Relaxed structures from a DFT study of Cu on Ga's site near the interface of amorphous Al2O3 on amorphous InGa3Zn2O8

They can include metastable forms and reference structures, such as a clean host or a free molecule. Learned potentials proposed many of the starting structures, and made any amorphous part.

A periodic cell (Al104CuGa59In20O316Zn40), relaxed in HSE06:
540
Lattice="11 11 0 -11 11 0 0 0 25.3497" pbc="T T T"
Ga -2.636 3.936 0.22
O -3.142 9.362 0.221
O 7.856 9.359 0.221
Ga -2.633 14.932 0.213
O 0.274 9.897 0.27
O 0.27 20.898 0.271
In 2.527 3.902 0.401
In 2.527 14.889 0.394
O -5.393 7.187 0.708
O 5.604 7.192 0.7
Zn -3.471 11.308 0.696
Zn 7.512 11.3 0.694
Zn -7.418 11.687 0.67
Zn 3.588 11.676 0.671
Ga -1.424 9.085 0.918
Ga 5.535 16.236 0.944
Ga -1.425 20.082 0.919
Ga 3.443 7.336 0.988
Ga -5.461 16.244 0.95
Ga 3.429 18.326 0.978
O -2.062 5.49 1.146
O 3.682 5.466 1.124
O -2.062 16.486 1.142
O 3.678 16.459 1.114
In -0.032 6.191 1.233
O 1.51 7.714 1.177
O -5.217 14.192 1.196
O 5.779 14.181 1.195
In -0.033 17.186 1.228
O 1.503 18.712 1.171
O -2.027 2.859 1.599
O -2.016 13.853 1.587
Zn -0.067 13.88 1.645
O 0.33 0.993 1.728
Zn -0.078 2.881 1.65
O -7.73 10.129 1.744
O 3.277 10.119 1.749
O 0.337 11.992 1.728
O -8.04 13.309 1.671
O 2.964 13.301 1.671
Zn -9.57 9.686 1.881
Zn 1.432 9.693 1.883
O -2.028 10.542 2.135
O 8.966 10.535 2.142
O -4.724 11.363 2.192
O 6.268 11.35 2.199
O 0.728 4.485 2.336
O -1.136 7.802 2.32
O 0.729 15.484 2.342
O -1.134 18.795 2.317
Ga -4.962 13.107 2.614
Ga 6.036 13.098 2.615
O -7.083 7.816 2.744
O -5.023 5.514 2.781
Zn -2.706 6.415 2.768
O 3.926 7.814 2.764
O -5.023 16.524 2.79
Zn -2.71 17.413 2.76
O -3.764 8.003 3.098
O 7.238 7.997 3.119
Ga -0.722 11.391 3.124
Ga 10.277 11.384 3.123
Zn -2.329 3.672 3.278
Ga -5.4 7.293 3.307
Zn -2.309 14.671 3.264
Ga 5.603 7.293 3.356
Ga -7.165 9.89 3.454
Ga 3.841 9.876 3.461
In -3.724 10.01 3.463
In 7.276 10.005 3.474
Ga -8.185 13.029 3.455
Ga 2.818 13.02 3.454
O 0.365 9.848 3.586
O 0.364 20.84 3.583
O 0.926 6.739 3.892
O 7.269 13.444 3.942
O -3.724 13.462 3.933
O 4.643 13.546 3.858
O -6.357 13.554 3.855
Zn -6.244 15.591 3.907
Zn 4.762 15.581 3.904
O 0.94 17.734 3.892
Ga -0.308 8.094 3.954
Ga -0.302 19.082 3.953
Ga 1.241 4.827 4.071
O -8.142 11.369 4.141
O 2.867 11.36 4.142
Ga 1.25 15.825 4.077
O -1.01 1.824 4.283
O -2.324 5.238 4.306
Zn 2.78 7.14 4.298
O -1.004 12.838 4.28
O -2.308 16.238 4.294
Zn 2.794 18.142 4.29
O 5.408 9.732 4.395
O -5.593 9.756 4.378
O 1.742 2.962 4.572
O 1.753 13.959 4.573
O 3.079 5.216 4.656
O 3.092 16.213 4.667
O -2.396 10.681 4.943
O -8.057 8.925 5.006
O 2.941 8.917 5.023
O 8.598 10.666 4.962
O -5.882 7.22 5.136
Zn -9.417 10.344 5.11
Zn 1.587 10.344 5.113
O 5.123 7.2 5.181
Ga -2.71 12.524 5.203
Ga 8.291 12.51 5.213
O -1.001 8.036 5.623
Ga -5.538 13.467 5.56
Ga 5.466 13.457 5.564
O -5.107 15.271 5.621
O 5.89 15.262 5.622
O -0.984 19.02 5.624
O 0.492 4.702 5.807
O 0.515 15.697 5.821
Zn -0.313 2.906 5.856
Zn -0.301 13.903 5.864
Ga 4.589 8.832 5.979
Ga -6.401 8.853 5.953
O -4.376 12.165 6.103
O 6.622 12.154 6.117
In -3.208 4.974 6.209
In -3.197 15.968 6.186
Zn 4.795 16.868 6.409
O -2.261 2.848 6.5
In 2.412 3.878 6.513
Zn 4.785 5.843 6.461
O -2.259 13.857 6.495
In 2.433 14.865 6.516
Zn -0.283 6.347 6.561
Zn -0.263 17.342 6.58
In -1.905 9.587 6.697
In 9.1 9.564 6.708
O 0.565 10.317 6.695
O 4.039 13.442 6.746
O -6.968 13.468 6.735
O 0.57 21.299 6.697
O -6.477 10.445 6.972
O 4.52 10.419 6.999
O -3.921 9.19 7.226
O 7.079 9.172 7.242
O 0.946 2.483 7.444
Ga -4.713 10.831 7.371
Ga 6.288 10.813 7.377
O 0.962 13.472 7.449
O -1.831 5.729 7.465
O 1.28 7.095 7.452
O -1.83 16.719 7.454
O 1.322 18.066 7.475
O 3.549 5.113 7.743
O -4.703 6.024 7.65
O 3.622 16.09 7.735
O -4.712 16.977 7.697
O 4.2 8.027 7.812
O -6.788 8.052 7.769
Ga 0.829 8.781 7.782
Zn -9.514 11.607 7.768
Zn 1.508 11.6 7.779
Ga 0.848 19.756 7.779
O -2.136 11.271 8.077
O 8.865 11.261 8.095
Ga -6.568 12.942 8.441
O -0.899 19.811 8.448
O -0.91 8.883 8.49
Ga 4.442 12.923 8.457
In -2.949 13.216 8.486
In 8.035 13.214 8.49
Ga -7.147 9.792 8.648
Zn 2.794 6.696 8.687
Ga 3.852 9.772 8.682
O -4.883 12.185 8.688
O 6.12 12.156 8.704
Zn 2.873 17.708 8.693
In -4.833 7.836 8.77
In 6.164 7.819 8.787
O -8.968 9.536 8.902
O 2.022 9.541 8.906
O -7.853 11.747 8.874
O 3.154 11.738 8.903
Ga 5.438 15.842 8.937
O -3.887 3.993 9.039
Ga -5.495 15.832 9.032
O -3.845 14.976 9.142
Ga 0.368 2.753 9.213
Zn -2.229 5.125 9.231
Ga 0.381 13.741 9.221
Zn -2.202 16.128 9.228
O -1.352 3.225 9.541
O -1.337 14.216 9.522
O -5.53 9.717 9.61
O 5.469 9.692 9.641
O 0.267 0.894 9.697
O 0.263 11.877 9.708
O -6.517 14.318 9.65
O 4.496 14.302 9.661
Ga -1.394 10.927 9.774
Ga 9.602 10.978 9.796
O 1.618 14.963 9.836
O 1.595 3.958 9.867
Ga -1.515 7.918 9.929
Ga -1.518 18.936 9.93
O -6.147 6.305 9.963
O -3.238 7.339 9.977
O -3.228 18.315 9.964
O 4.953 6.287 10.066
O -0.972 6.235 10.38
Zn -9.064 11.056 10.36
Zn 1.928 11.061 10.384
O -0.958 17.252 10.389
O 2.04 6.912 10.592
Zn 6.308 11.222 10.571
Zn -4.709 11.251 10.555
O -2.774 11.997 10.557
O 8.218 12.032 10.574
O 2.101 17.928 10.63
Ga 3.078 3.356 10.838
Ga 3.087 14.363 10.833
O -1.203 9.478 10.998
O -1.158 20.513 10.957
In 0.696 5.397 11.204
In 0.734 16.421 11.163
O -8.019 9.8 11.338
O 2.973 9.795 11.344
O -8.545 12.748 11.515
O 2.471 12.769 11.547
In -1.834 2.607 11.693
Zn -3.157 6.315 11.743
In -1.847 13.57 11.666
Zn -3.084 17.294 11.727
Ga 4.442 17.376 11.767
Ga 4.551 6.299 11.86
Ga 2.22 8.245 11.868
Ga 2.189 19.289 11.909
O -0.002 14.531 11.985
O 3.57 15.674 12.049
O -0.018 3.551 12.085
O -2.814 4.449 12.146
O 3.587 4.642 12.067
O 5.377 11.925 12.135
O -5.663 12.014 12.077
O -2.745 15.429 12.165
O -4.919 6.915 12.417
Zn -7.31 11.145 12.533
O 6.197 6.636 12.638
Zn 3.691 11.122 12.552
O -0.69 1.058 12.815
Ga 1.087 1.534 12.8
Ga -1.125 9.093 12.848
O -0.673 12.1 12.842
Ga 1.108 12.568 12.835
O -2.564 18.959 12.781
Ga -1.161 20.163 12.823
O 3.556 7.466 12.941
O -2.487 7.84 12.969
O 0.657 8.323 12.986
O 3.492 18.468 12.982
O 0.61 19.326 12.986
O 0.671 5.652 13.3
O 0.605 16.646 13.276
Ga -4.787 12.837 13.428
Ga 6.221 12.845 13.442
O -9.014 11.055 13.519
O 1.993 11.088 13.536
Ga -4.244 8.24 13.553
Cu 6.732 8.153 13.563
O -2.947 13.086 13.626
O 8.061 13.1 13.636
O -4.98 14.647 13.7
O 6.009 14.647 13.697
Al 0.067 15.05 13.7
Al -3.157 4.09 13.84
O -4.414 10.033 13.8
Zn -6.864 15.093 13.796
Al -3.158 15.084 13.846
Zn 4.139 15.142 13.78
Al 0.168 4.067 13.856
O 6.759 9.923 13.897
O 1.391 2.795 14.04
O 1.313 13.87 14.084
Al 0.73 7.071 14.276
Al 0.699 18.057 14.267
O -1.266 10.024 14.429
O 9.747 10.035 14.434
O -1.451 4.034 14.602
Ga -1.533 11.944 14.588
Ga 9.475 11.948 14.589
O -1.437 15.01 14.611
O -3.484 5.605 14.8
Al -7.251 7.495 14.828
Al 3.774 7.512 14.79
O -3.461 16.593 14.829
O 4.222 5.702 15.009
O 4.23 16.709 15.027
O -5.2 7.612 15.102
O 5.715 7.656 15.06
O -7.603 9.297 15.093
O 3.402 9.309 15.086
O 5.577 12.325 15.143
O -5.454 12.353 15.138
Al -8.961 10.475 15.155
Al 2.043 10.483 15.166
O 2.132 6.825 15.254
O -0.64 7.29 15.326
Al -4.489 10.836 15.336
O 2.098 17.776 15.25
O -0.675 18.287 15.311
Al 6.559 10.816 15.377
O 3.336 3.43 15.529
O 3.34 14.427 15.507
Al -5.099 5.795 15.636
Al -5.099 16.791 15.599
Al -2.198 6.495 15.729
Al 1.525 2.522 15.82
Al -2.223 17.507 15.787
O -0.414 1.923 15.874
O 0.868 4.309 15.861
Al 2.57 5.146 15.855
Al -1.015 9.002 15.936
O -2.895 11.364 15.925
O -0.423 12.901 15.898
Al 1.485 13.518 15.856
Al 2.583 16.125 15.888
Al -1.019 20.005 15.928
O 0.708 9.665 16.043
O 8.139 11.377 15.953
O 2.335 11.971 16.05
O 0.712 20.654 16.044
O -2.692 8.216 16.093
O -8.664 11.958 16.052
O 0.893 15.281 16.122
O -2.692 19.234 16.127
Al -6.158 13.698 16.183
Al 4.844 13.689 16.17
Al -1.129 3.575 16.384
Al -1.11 14.566 16.402
O -5.219 9.798 16.529
O -5.136 15.136 16.485
O 5.873 15.123 16.482
O 5.775 9.805 16.554
Al -4.363 8.212 16.744
Al -6.886 9.357 16.731
Al 4.109 9.353 16.732
Al 6.63 8.227 16.752
O -1.941 5.193 16.935
O -2.822 2.884 16.969
O -6.897 7.646 16.999
O 4.122 7.646 17.024
O -2.83 13.871 16.953
O -1.939 16.179 16.951
O -4.248 17.398 17.145
O -4.251 6.373 17.183
Al -3.61 4.432 17.364
Al -3.609 15.417 17.353
Al -2.934 12.212 17.484
Al 8.074 12.229 17.505
O 2.656 5.314 17.601
O -8.038 10.199 17.638
O 2.95 10.201 17.627
O 2.715 16.317 17.627
O -6.596 12.947 17.673
O 4.409 12.942 17.664
O 1.647 2.584 17.767
Al 1.202 9.628 17.776
O 1.64 13.534 17.812
Al 1.209 20.628 17.777
Al -8.222 12.028 17.916
Al 2.778 12.029 17.922
Al 2.947 6.981 18.149
O -0.719 9.121 18.113
O -0.705 20.132 18.126
O -0.568 3.488 18.192
O 1.49 7.964 18.233
O -0.597 14.465 18.222
Al 1.263 15.351 18.235
Al 2.956 17.986 18.157
O 1.495 18.963 18.235
Al 1.287 4.35 18.342
O -4.364 11.619 18.334
O 6.645 11.623 18.341
Al 0.038 1.822 18.533
O -4.064 8.535 18.47
O 6.929 8.533 18.483
O -1.537 11.823 18.493
O 9.478 11.84 18.5
O 0.218 5.743 18.595
O -9.995 11.229 18.578
O 0.984 11.203 18.604
Al 0.028 12.81 18.56
O 0.212 16.747 18.576
Al -3.654 6.837 18.939
Al -1.435 16.069 18.949
Al -3.659 17.833 18.934
Al -1.438 5.074 18.954
Al -0.154 7.447 18.958
Al -0.154 18.447 18.955
O -3.393 4.79 19.085
O -1.909 6.873 19.087
O -3.413 15.799 19.071
O -1.913 17.873 19.075
Al -5.763 12.553 19.218
Al 5.238 12.553 19.213
Al -1.439 10.256 19.347
Al 9.566 10.266 19.348
Al -4.524 10.064 19.39
Al 6.475 10.062 19.402
O -6.18 9.361 19.648
O 4.811 9.365 19.645
O -7.502 11.934 19.67
O 3.505 11.933 19.665
O 3.554 6.802 19.775
O 3.563 17.816 19.784
O 1.958 15.263 20.035
O 1.98 4.258 20.068
O -4.942 6.444 20.097
O 6.051 6.446 20.094
O -4.942 13.916 20.133
O 6.061 13.915 20.131
O 0.585 1.912 20.245
O -2.937 10.081 20.222
O 8.07 10.093 20.221
O 0.565 12.891 20.272
Al 1.075 11.148 20.489
Al -9.909 11.164 20.474
Al -4.766 15.705 20.522
Al 6.234 15.703 20.526
Al -5.998 7.838 20.637
Al 5.002 7.843 20.628
O -8.806 9.747 20.586
O 2.195 9.745 20.598
O -5.18 11.469 20.626
O 5.82 11.468 20.628
O -1.124 4.707 20.677
O 0.282 7.501 20.677
Al -7.129 10.466 20.676
Al 3.869 10.472 20.675
O -1.132 15.713 20.674
O 0.277 18.503 20.675
Al 3.036 5.504 20.822
O -0.469 10.321 20.783
Al 3.024 16.492 20.792
O -0.456 21.342 20.774
Al 1.405 3.046 21.245
Al 1.402 14.058 21.218
O 4.458 4.602 21.389
O 4.451 15.597 21.378
Al 0.135 5.834 21.531
Al 1.819 8.153 21.533
Al -4.334 12.825 21.482
Al 6.668 12.825 21.48
Al 0.139 16.83 21.523
Al 1.821 19.152 21.525
O -4.656 8.6 21.602
O 6.347 8.614 21.582
O 1.892 6.255 21.926
O -7.316 8.222 21.881
O 3.685 8.204 21.878
Al -3.297 9.579 21.886
Al 7.709 9.584 21.883
O 1.898 17.256 21.91
O -3.729 4.881 22.033
O -2.66 13.352 21.975
O 8.341 13.353 21.977
O -3.728 15.882 22.028
Al -2.041 4.224 22.145
Al -2.041 15.223 22.141
O 2.766 13.451 22.24
O -9.895 11.411 22.269
O 1.097 11.387 22.285
O -8.224 13.455 22.254
O 0.506 3.991 22.393
O 0.511 14.997 22.382
O -6.992 10.941 22.478
O 4.004 10.941 22.477
Al -0.285 10.173 22.596
Al 4.216 14.384 22.646
Al -0.276 21.185 22.585
O -1.815 9.059 22.72
Al -6.776 14.39 22.657
O -1.807 20.064 22.71
O -1.13 6.039 22.764
O -3.801 11.104 22.849
O 7.201 11.104 22.848
O -5.289 13.455 22.844
O 5.707 13.45 22.84
O -1.123 17.039 22.763
O 0.901 8.819 23.038
Al -8.426 11.829 23.039
Al 2.567 11.828 23.037
O 0.907 19.833 23.031
Al -4.351 5.773 23.439
O -5.917 6.407 23.421
O 5.088 6.406 23.419
Al -4.346 16.773 23.437
Al -1.673 7.476 23.544
Al -6.709 7.925 23.478
Al 4.291 7.92 23.479
Al -5.533 10.816 23.515
Al 5.467 10.815 23.508
Al -2.474 12.365 23.461
Al 8.527 12.363 23.462
Al -1.668 18.48 23.535
O -1.678 3.781 23.942
O -0.975 11.479 23.873
O 10.032 11.482 23.865
O -1.674 14.777 23.934
O -3.344 7.113 24.032
O -3.34 18.118 24.021
Al 0.087 3.974 24.064
O -5.54 9.155 24.139
O 5.463 9.153 24.127
Al 0.091 14.974 24.053
O -6.891 14.487 24.415
O 4.106 14.477 24.407
O 2.965 8.029 24.638
O 2.96 19.028 24.633
O -8.851 11.558 24.69
O 2.155 11.56 24.692
O -4.31 4.589 24.827
Al 1.129 8.389 24.779
Al -5.235 13.596 24.766
Al 5.764 13.59 24.762
O -4.305 15.594 24.826
Al 1.125 19.394 24.773
O -5.829 11.866 24.901
O 5.178 11.858 24.901
O -3.419 12.913 24.863
O 7.582 12.908 24.864
O 0.967 5.155 25.01
O -0.661 7.706 24.986
Al 6.648 8.193 25.043
O 0.968 16.15 25.009
O -0.661 18.708 24.98
O 0.56 2.599 25.064
Al -4.353 8.193 25.052
O 0.565 13.598 25.056
Al 0.438 0.756 25.213
Al 0.441 11.754 25.211
